With r²SCAN + SOC, we obtain for Sr2V(BO3)2 (R-3m) an orbital magnetic moment of vanadium with spins along [0.50 1 −0.08] of -0.025 Bohr magnetons.
Calculations on RhCoW2 (P4/mmm) with r²SCAN + SOC yield an orbital moment μ_L of Co with magnetisation parallel to [110] of 0.098 Bohr magnetons.